DFT results

- Al(N(CH3)3)/CoAl(110) (Al/Co-terminated): rev-vdW-DF2 net atoms-in-molecules (AIM) charge of the adsorbate 1.18 e, ΔΦ upon adsorption (1 adsorbate per 0.91 nm²) -2.40 eV, highest adsorbate normal-mode frequency (harmonic approximation) 3036 cm⁻¹
- gas-phase dissociative electron attachment e⁻ + SiH3(CH2SiMe3) → SiH2(CH2SiMe3) + H⁻: ωB97M-V//ωB97X-D3(BJ) (remark: not checked against measurements) thermochemical reaction threshold ΔE(0 K) 3.16 eV
- amorphous Si3N4 with 4.3 NH2 and 4.3 NH per nm², reaction N-H* + Ru(EtCp)(dmpd) → N-Ru(EtCp)* + Hdmpd (Ru(EtCp)(dmpd) = (2,4-dimethylpentadienyl)(ethylcyclopentadienyl)ruthenium) at a full inhibitor layer of acetic acid (bound by AcOH + NH2* → C2H3O2* + NH3; 4.3 per nm²), 1.16 nm² cell, gas at 10 Pa: transition-state theory on HSE06-D3(BJ)//r2SCAN+rVV10 (remark: not checked against measurements; from a constrained structure, not a true saddle; its edge-sharing tetrahedra may be unusually reactive; one patch of a glass that a learned potential made; the slab has a lower form; with estimated vibrations) log10(net TOF / s⁻¹) at 150 °C, without competing reactions -27.8, log10(net TOF / s⁻¹) at 250 °C, without competing reactions -22.6, log10(net TOF / s⁻¹) at 350 °C, without competing reactions -19.1
- NiAl (Pm-3m), free-standing 4.05 nm thick (110) film, 20 atomic layers: RPBE on rescaled r2SCAN geometries density of states at the Fermi level 0.440 states/(eV atom)
- bare (110)-oriented molybdenum surface, C atom (in C8H24N4Ta; bonded to 3 H and N; one of 8 alike) of the adsorbed product of the step Ta(NMe2)5 → Ta(NMe2)4* + NMe2*, adsorbed at an areal density of 0.89/nm²: RPBE ΔSCF on r2SCAN+rVV10 geometries (remark: its lab check passed, but had no case like this; the product may have lower forms; the hole is probably overscreened in this small cell; a charge-transfer final state, so the main line may lie higher) C 1s binding energy (referenced to the Fermi level, calibrated to one measured line) 286.46 eV
- amorphous In-Ga-Zn oxide (In:Ga:Zn = 5:1:3), In atom (bonded to 7 O; to 6 O without the defect; 3.54 Å from the defect) at an O vacancy (charge +2; the missing O was bonded to 2 In and 1 Zn; nearest metals Zn at 2.0 Å, In at 2.4 Å, In at 2.5 Å, In at 3.4 Å and In at 3.5 Å): LAK on r2SCAN geometries (remark: such values missed their lab check, which had only other elements; a learned potential made the glass) ¹¹⁵In nuclear quadrupole coupling constant (C_Q) 144 MHz
- orthorhombic TiSi (Pnma): RPBE on rescaled r2SCAN geometries ΔEf -0.74 eV atom⁻¹; vs measured: TiSi (orthorhombic, Pnma): formation enthalpy -39.2 kcal/mol
- perovskite SrTiO3 with 3 Sr replaced by Ba in a supercell of 4 formula units, lowest arrangement found, (111) film at +2% biaxial strain, space group Pm, pseudocubic axes a ≤ b ≤ c, single domain at 0 K and fixed strain: GGA-PBEsol (remark: the same calculation in r2SCAN+rVV10 missed its lab check; for one orientation of the dopants; the cell is polar, so this may be a frozen ferroelectric's response; omits the quantum motion that keeps real SrTiO3 non-polar) Tr(ε_static)/3 47.5, static k value in the film thickness direction 45.7, static εr (E ∥ a) 44.4, static relative permittivity along the b axis 49.0, c-axis static κ 49.0
- gas-phase reaction GaMe2(OiPr) → GaMe2 + OiPr: a collision-limit estimate on r2SCAN-D4//PBE0-D3(BJ) (remark: not checked against measurements) upper bound on log10(k∞/s⁻¹) at 200 °C -23.1, upper bound on log10(k∞/s⁻¹) at 300 °C -15.7, upper bound on log10(k∞/s⁻¹) at 400 °C -10.5
- SiMe3(NEt2) adsorbed on Si(100)-(2×1), with one H on each dimer atom, molecular adsorption, coverage 0.85 nm⁻²: r2SCAN+rVV10 (remark: not checked against measurements) adsorption energy (negative if bound) -0.55 eV
- gas-phase reaction Zr(MeCp)2Me(OMe) → Zr(MeCp)Me(OMe) + MeCp: CCSD(T)//PBE0-D3(BJ) (remark: not checked against measurements) bond dissociation energy at 298 K (as an enthalpy) 395.8 kJ mol⁻¹
- the reactant complex of the gas-phase abstraction Cu(iPr-amd) + Cl → Cu(CH3CH(CH3)NC(CH3)NC(CH3)CH3) + HCl, doublet; iPr-amd: N,N'-diisopropylacetamidinate: ωB97X-D3(BJ) carbon–hydrogen distance for the bond that the reaction cleaves 1.11 Å, Mayer bond order for the carbon–hydrogen bond that undergoes cleavage in the reaction 0.90, Cl-H bond distance (bond that forms during the reaction) 5.56 Å, Mayer bond order for the chlorine–hydrogen bond established in the course of the reaction 0.00